## Ga$_6$N$_2$P$_3$Sb (Pm)
HSE06 results
calculated bandgap: 0.00 eV

## Ca4Co3Ir3Pb2 (R-3m), +2% biaxial strain in the (0001) plane
PBEsol results
volume per atom: 19.1 A^3/atom

## Y$_2$Se$_3$ (yttrium(III) selenide) (P$\bar{3}$m1)
QSGW results
calculated min. direct gap: 2.614 eV
median photon energy of the optical transitions: 5.534 eV

## HgInSbSe (R3m)
HSEsol results
calculated bandgap: 0.00 eV

## Ta$_3$NbO$_6$ (P$\bar{1}$), +2.4% axial strain along [100] at fixed cross-section
HSE06 results
calculated min. direct gap: 1.039 eV

## TiPtAg$_2$ (P2$_1$/m)
r2SCAN results
near-Fermi-level density of states (DOS, window half-width ≈ 0.2 eV): 0.478 states/eV per atom

## RuCo$_3$Si$_8$ (Cmmm)
r2SCAN+rVV10 results
remark: doubtful: it includes the strain energy of another functional's geometry
formation energy: -0.37 eV per atom

## Y$_2$HfTiZn$_{12}$ (P$\bar{6}$m2)
OFR2 results
near-Fermi-level density of states (DOS, window half-width ≈ 0.4 eV): 0.469 states/eV per atom

## Mg3ZnSTe3 (R3m)
PET-OMat-S (machine-learned potential) results
formation energy: -0.86 eV per atom

## C5H3I2N (Fmm2), at 2 GPa
AK13 results
hole conductivity effective mass (directional harmonic mean): 1.131 m0

## CH$_3$SiNO (Pnma), external pressure of 2 GPa
HSE06+D3(BJ) results
remark: without LO-TO splitting
ω$_{max}$(Γ): 2405 cm⁻¹

## C$_{28}$H$_{16}$N$_2$ (C2/c), external pressure of 1.5 GPa
rVV10 results
remark: doubtful
relative change in volume ΔV/V$_0$: -7.904 %

## CSe$_2$ (carbon diselenide) (P4$_2$/mnm), external pressure of 3 GPa
HSE06+D3 results
average electron effective mass: 0.62 m0

## MgIr$_2$Al$_2$ (Pmmn)
PBEsol results
remark: without LO-TO splitting
ω$_{max}$(Γ): 373 cm⁻¹

## In$_2$Al$_3$N$_5$ (C2/m), biaxially strained by -1% in the (001) plane
r2SCAN results
hole conductivity effective mass (directional harmonic mean): 0.607 m0
energy relative to the unstrained structure: 2.799 meV per atom
mean in-plane normal stress in the tension-positive convention: -4.310 GPa

## IrNi5 (P-62m), -0.75% biaxial strain in the (0001) plane
PBEsol+DMFT results
largest paramagnetic-state d-shell local moment at long times: 0.280 Bohr magnetons
largest instantaneous d-shell magnetic moment: 1.061 Bohr magnetons
mass enhancement m*/m: 1.736